r²SCAN+U predicts that RaMnO₂Br (Cmcm, No. 63) has a closest Mn–O contact distance of 1.89 Å, a closest Ra–O contact distance of 2.80 Å and a closest Mn–Br contact distance of 3.27 Å.
r2SCAN meta-GGA predicts that Hf₂AlGe₃ (Amm2, No. 38) has a closest Al–Ge contact distance of 2.67 Å, a minimum Ge–Ge interatomic distance of 2.68 Å and a closest Hf–Ge contact distance of 2.73 Å.
r2SCAN meta-GGA predicts that In2Ga (C2/m) has a minimum In–In interatomic distance of 3.05 Å and a closest In–Ga contact distance of 3.08 Å.
r2SCAN meta-GGA gives RhAuSn2 (P-3m1) a closest Rh–Sn contact distance of 2.69 Å and a closest Rh–Au contact distance of 2.76 Å.
r2SCAN meta-GGA predicts that Mn₄Ni₁₅Ga (P4/mmm, No. 123) has a closest Ni–Ga contact distance of 2.49 Å, a minimum Ni–Ni interatomic distance of 2.49 Å and a closest Mn–Ni contact distance of 2.51 Å.
r²SCAN+U gives Gd2Mn2O7 (Fd-3m) a closest Mn–O contact distance of 1.93 Å and a closest Gd–O contact distance of 2.17 Å.
r2SCAN meta-GGA predicts that K3TbGe3O8(OH)2 (Pnma) has a closest O–H contact distance of 1.00 Å, a closest Ge–O contact distance of 1.71 Å, a closest Tb–O contact distance of 2.22 Å and a closest K–O contact distance of 2.69 Å.
r2SCAN meta-GGA predicts that Hf27P16 (Immm) has a closest Hf–P contact distance of 2.58 Å.
r2SCAN meta-GGA gives Mn₄Al₃ (C2/m, No. 12) a minimum Mn–Mn interatomic distance of 2.65 Å and a closest Mn–Al contact distance of 2.67 Å.
r2SCAN meta-GGA predicts that MgPd₆As₄ (P-6m2, No. 187) has a closest Pd–As contact distance of 2.43 Å and a closest Mg–As contact distance of 3.00 Å.
r²SCAN+U+rVV10 gives Mn₂PdO₆ (P-31m, No. 162) a closest Mn–O contact distance of 1.91 Å and a closest Pd–O contact distance of 2.00 Å.
r2SCAN meta-GGA gives Ga3Pu(BO3)4 (C2) a closest B–O contact distance of 1.36 Å, a closest Ga–O contact distance of 1.92 Å and a closest Pu–O contact distance of 2.37 Å.
r2SCAN meta-GGA gives Ni2Rh9Cu (P4/mmm) a closest Ni–Rh contact distance of 2.62 Å, a minimum Rh–Rh interatomic distance of 2.64 Å and a closest Rh–Cu contact distance of 2.65 Å.
r²SCAN+rVV10 gives Cs₂NaLiSe₂ (Ibam, No. 72) a closest Li–Se contact distance of 2.72 Å, a closest Na–Se contact distance of 2.89 Å and a closest Cs–Se contact distance of 3.55 Å.
r²SCAN+U predicts that Sr₂TaMoO₆ (Fm-3m, No. 225) has a closest Ta–O contact distance of 1.97 Å, a closest Mo–O contact distance of 2.08 Å and a closest Sr–O contact distance of 2.86 Å.
r2SCAN meta-GGA gives Nb₃Pt₂N (P4₁32, No. 213) a closest Nb–N contact distance of 2.20 Å and a minimum Pt–Pt interatomic distance of 2.65 Å.
r2SCAN meta-GGA predicts that PuNi₄Cd (F-43m, No. 216) has a minimum Ni–Ni interatomic distance of 2.45 Å, a closest Ni–Cd contact distance of 2.90 Å and a closest Pu–Ni contact distance of 2.91 Å.
r²SCAN+U+rVV10 gives Tl₂MoOF₅ (I4mm, No. 107) a closest Mo–O contact distance of 1.71 Å, a closest Mo–F contact distance of 1.96 Å and a closest Tl–F contact distance of 2.88 Å.
r2SCAN meta-GGA predicts that Pd₂Au₃ (P4/mmm, No. 123) has a closest Pd–Au contact distance of 2.77 Å and a minimum Au–Au interatomic distance of 2.83 Å.
r2SCAN meta-GGA gives Sc2Ir5GaSi2 (P4/mbm) a closest Ir–Si contact distance of 2.38 Å, a closest Sc–Si contact distance of 2.65 Å and a closest Ir–Ga contact distance of 2.68 Å.
r²SCAN+U gives NaNpSn2Cl8 (P-1) a closest Sn–Cl contact distance of 2.56 Å, a closest Np–Cl contact distance of 2.76 Å and a closest Na–Cl contact distance of 2.84 Å.
r2SCAN meta-GGA predicts that La₅RuIn₂ (Pbam, No. 55) has a closest La–Ru contact distance of 2.70 Å and a closest La–In contact distance of 3.31 Å.
r²SCAN+rVV10 predicts that NaOsCl5 (C2/c) has a closest Os–Cl contact distance of 2.28 Å and a closest Na–Cl contact distance of 2.68 Å.
r2SCAN meta-GGA gives Ti₉Ga₂Al (P4/mmm, No. 123) a minimum Ti–Ti interatomic distance of 2.83 Å, a closest Ti–Ga contact distance of 2.84 Å and a closest Ti–Al contact distance of 2.85 Å.